bare, unpassivated (001) surface of the C54 polymorph of TiSi2, surface Ti atom (bonded to H and 8 Si, and to C of the adsorbate; level with the adsorbate-free surface's top heavy atom) beside intact adsorbed AlEt3, areal coverage of 0.64 per square nanometer
functional: r2SCAN+rVV10
remark: the thin slab distorts; the surface is metastable, as it has a lower form
bond distance R(Ti–H): 2.18 Å
distance from Ti to its nearest bonded Si neighbour: 2.55 Å
d_max(Ti–Si): 2.90 Å
bond length between surface Ti and adsorbate C: 2.64 Å

the intermediate in the aqueous cleavage of the Si-O bond of Si(OH)3-OSi(OH)3 (a cluster model of SiO2) by water, 4 further explicit waters, in pure water, associative path; at this point: adduct
functional: B3LYP-D4/C-PCM
Si–O distance to the leaving group: 1.807 Å

Al-F cleavage by HF(aq) in AlF2(H2O)3-F, 3 extra explicit H2O, [etchant] = 1 M, incoming ligand coordinates to the metal first
functional: ωB97M-V/C-PCM//B3LYP-D4
remark: this method missed its lab check
Gibbs free energy of association of the separated reactants into the reactant complex at 25 °C: -4.5 kJ/mol
Gibbs energy of activation for TS1 measured from the separated reactants (Al-F formation and H transfer, 25 °C): 21.8 kJ/mol
Gibbs free energy of the intermediate (bond intact, new non-water ligand on the metal) relative to the separated reactants at 25 °C: -2.0 kJ/mol
ΔG‡ of the second TS (Al–F scission with H transfer, 25 °C) measured from the separated reactants: 22.4 kJ/mol
Gibbs free energy change from the separated reactants to the product complex at 25 °C: 9.5 kJ/mol

m-ZrO2 (111) slab in vacuum (P21/c, 5 cation layers), nothing adsorbed on either face
functional: one-shot HSE06 on r2SCAN+rVV10 orbitals and geometries
remark: not checked against measurements; the k-mesh can miss a band edge
E_ea relative to the bulk conduction-band edge (mean of both sides): 2.62 eV

fluorinated monoclinic HfO2(-111), with 18.3 F per nm², reaction HfCl2* + F* + SiCl4(g) → HfCl3* + SiFCl3(g) at a top Hf atom (originally bonded to already come out onto the surface, 6.3 Å from its site, and has 6 F), in a rebuilt form of the surface, 1.31 nm² cell
functional: r2SCAN+rVV10
remark: not checked against measurements; the surface has many rebuilt forms, and lower ones may exist; the surface is metastable, as it has a lower form
ΔE_uptake of the ligand: -0.28 eV

AlMe3 adsorbed on bare rutile SnO2(110), coverage 0.78 per nm², reacted: split into AlCH3 (on O) and C2H6 (unbound), 2 Al-C bonds opened and 1 C-C bond formed
functional: RPBE-D3//r2SCAN+rVV10
remark: not checked against measurements; electrons probably enter the slab's conduction band, so it's sensitive to the cell and method; depends on the slab's thickness; counts from the monomer, though the vapour can be largely dimers; other products may be lower
reactive adsorption energy relative to the gas-phase molecule (negative = exothermic): -3.96 eV

gallium-doped tetragonal ZrO2 (space group P42/nmc) with Ga on 6.25% of its cation sites and compensating vacancies on 1.56% of its O sites, coherent with the (001) plane of the polar phase at -1% biaxial strain, in its own most stable orientation, one SQS supercell (Zr30Ga2O63)
functional: r2SCAN+rVV10
remark: this method missed its lab check
mean static dielectric constant at fixed strain: 38.2
static relative permittivity perpendicular to the film plane, strain held fixed, 4-fold axis lying in the plane: 49.4
smallest principal component of the clamped static dielectric tensor: 18.8
intermediate principal value of the clamped static dielectric tensor: 46.2
highest principal component of the static clamped-strain permittivity: 49.4

gas-phase dissociative ionization e⁻ + tBuF → CH3CF(CH2)CH3 + H⁺ + 2 e⁻, parent molecule: tert-butyl fluoride
functional: ωB97M-V//ωB97X-D3(BJ)
0 K thermochemical limit for the reaction: 17.84 eV

the gas-phase dissociative electron attachment e⁻ + Si(allyl)Me3 → SiMe3⁻ + allyl
functional: B2GP-PLYP-D3(BJ)//ωB97X-D3(BJ)
remark: not checked against measurements
0 K thermochemical limit for the reaction: 2.46 eV

atomic H adsorbed on 4H-SiC(0001), with one H on each top Si atom, coverage 1.02 per nm², reacted: H2 (with H from the surface, unbound)
functional: rev-vdW-DF2//r2SCAN+rVV10
remark: not checked against measurements; other products may be lower
reactive adsorption energy relative to the gas-phase molecule (negative = exothermic): -0.88 eV

structural model 3 of the Si(001)/SiO2 interface, Si dangling bond (backed by three Si, a model of the Pb1 centre) near the interface, 1.0 Å into the Si from interface 1, total charge +1, reaction: Si-H → bare Si + H in a nearby bond
functional: HISS + transition-state theory with a kT/h prefactor
remark: one path at one site in one model; the same calculation in HSE06 missed its lab check
log10 k_−1 (k_−1 in s⁻¹, reverse step, ZPE-corrected) at 125 °C: 5.5
log10 k_−1 (k_−1 in s⁻¹, reverse step, ZPE-corrected) at 400 °C: 8.7

HNMe2 adsorbed on fluorinated α-Al2O3(0001), with 15.3 bridging F per nm², coverage 0.73 × 10¹⁴ cm⁻², molecular state
functional: ωB97M-V//r2SCAN+rVV10
remark: not checked against measurements
ΔE_ads (negative means binding): -0.28 eV

pair of neutral Mg and Mn atoms in vacuum, lowest potential curve found, separated-atom asymptote set to zero
functional: scalar-relativistic LDA
remark: not checked against measurements
potential energy of interaction with the atoms 1 Å apart: 58.69 eV
potential energy of interaction with the atoms 1.1 Å apart: 37.23 eV
potential energy of interaction with the atoms 1.2 Å apart: 24.16 eV
potential energy of interaction with the atoms 1.3 Å apart: 15.94 eV
potential energy of interaction with the atoms 1.4 Å apart: 10.78 eV
potential energy of interaction with the atoms 1.5 Å apart: 7.460 eV

a-In–Ga–Zn–O with cation ratio In:Ga:Zn = 2:1:2, O atom (bonded to 1 In and 2 Ga; 2.93 Å from the defect) at an O vacancy holding two H (charge +2; as one H on metal and a hydroxyl; the missing O was bonded to 2 In and 2 Zn; nearest metals In at 2.2 Å, In at 2.6 Å, Zn at 2.7 Å, Zn at 3.0 Å and In at 3.8 Å)
functional: r2SCAN
remark: not checked against measurements; a learned potential made the glass; the structure isn't a minimum in HSE06; without the cell's charged background, about 0.2 eV higher per unit of positive charge; with the core hole its sign may differ
O 1s XPS binding energy shift (initial-state approximation) referenced to the mean of all O sites in the defect-free film: -0.27 eV
O 1s binding energy shift in the initial-state approximation, relative to the same atom without the defect: -0.28 eV

Si–N hydrolysis at Si(NH2)2-NH in cyclic Si(NH2)2NH(SiH2NH)2 (silicon nitride cluster model, aq, H3PO4-assisted), with 3 extra explicit water molecules and 1 M etchant, via an associative route
functional: ωB97M-V/C-PCM//B3LYP-D4
remark: this method missed its lab check; the change with temperature is unreliable; another path, with a much lower barrier, may be taken instead; ωB97M-V's Si-N barriers are far below those from measured etch rates
log10 of the reaction rate per bond in 1/s from the Eyring equation at 80 °C with 1 M etchant: 4.6
log10 of the reaction rate per bond in 1/s from the Eyring equation at 160 °C with 1 M etchant: 4.1

cubic calcium fluoride (CaF2) [#225], native fluorine interstitial, most favourable atomic arrangement for each defect charge
functional: r2SCAN
remark: the supercell may bias an open shell's anisotropy; not checked against measurements
minimum principal component of the elastic dipole tensor for q = 0 (positive = expansive): 1.3 eV
intermediate principal elastic dipole component, charge 0 (sign convention: positive = expansive): 4.6 eV
largest principal value of the elastic dipole tensor in charge state 0 (positive for lattice expansion): 4.6 eV

an extra Sb atom in organosilicate glass (SiCOH) with two methyl groups to three Si, charge 0, mean over cells
functional: DD-PBE0 on r2SCAN geometries
remark: not checked against measurements; the glass is a bond-switching model
migration barrier over 10 Å from the lowest-energy site: 2.17 eV

gaseous Mo(PMe3)2, name: bis(trimethylphosphine)molybdenum
functional: binary-encounter-Bethe (BEB) theory on Hartree-Fock orbitals with an ωB97M-V threshold
remark: not checked against measurements; Hartree-Fock's electronic state may differ from DFT's
total electron ionization cross section at 50 eV: 31.8 Å²
total electron ionization cross section at 70 eV: 32.3 Å²
total electron ionization cross section at 100 eV: 30.6 Å²
total electron ionization cross section at 200 eV: 23.4 Å²
total electron ionization cross section at 500 eV: 13.4 Å²
total electron ionization cross section at 1000 eV: 8.02 Å²

pristine Cu(111), I atom (bonded to C, and to 2 Cu of the surface) of intact adsorbed EtI, areal coverage of 1.14 per square nanometer
functional: RPBE ΔSCF on r2SCAN+rVV10 geometries
remark: its lab check passed, but had no case like this
I 3d5/2 binding energy (referenced to the Fermi level, calibrated to one measured line): 620.45 eV

near-interface Ge_Zn in an a-HfO2/a-InGaZn4O7 stack, a-InGaZn4O7 side of interface 1, d = 2.3 Å
functional: HISS
remark: one site in one model; shallow levels aren't counted
thermodynamically stable charge state for all Fermi levels in the gap of amorphous InGaZn4O7: 2 e

hexagonal zirconium (Zr) [#194], Ag impurity
functional: PBEsol on r2SCAN geometries
remark: the same calculation in r2SCAN missed its lab check
equilibrium activation enthalpy of interstitial diffusion, with its most stable site as the zero of energy: 2.50 eV

interstitial H near the strained-Si0.5Ge0.5/Si(001) interface (pseudomorphic), 1.4 Å into the Si0.5Ge0.5 from interface 1, bonded to 1 Ge + 1 Si at charge +1, bonded to 1 Si at charge -1, Fermi level at the VBM of Si0.5Ge0.5, against H2 molecules
functional: HSE06
remark: one site in one model; not checked against measurements
defect formation energy in charge state 0: 1.83 eV
defect formation energy in charge state -1: 1.77 eV

rutile-type TiO2 with 2 Hf substituted for Ti per 8 formula units, single quasi-random cell, stress σ = 0, SG P1, a ≤ b (ideal rutile axes)
functional: LDA
remark: not checked against measurements
a-axis lattice constant: 4.618 Å
b lattice parameter: 4.620 Å
unit-cell edge length c: 2.988 Å
unit-cell volume per formula unit (V/Z): 31.88 Å^3
max. cell-angle deviation from 90°: 0.1 °

diamond cubic silicon [#227], pair made of nitrogen in an interstitial position and substitutional arsenic, charge +1, spin 1/2, about C1 symmetry, nucleus: Si with 4 Si at 2.33 to 2.36 Å, 3.72 Å from the atom with the most spin, the lower in isotropic coupling's size of 2 such
functional: PBEsol on HSE06 geometries
remark: this charge is never the stable one; the isotropic part lacks core polarization
isotropic hyperfine constant a(²⁹Si): -16.5 MHz
²⁹Si anisotropic hyperfine parameter b (with A∥ = a + 2b): -3.05 MHz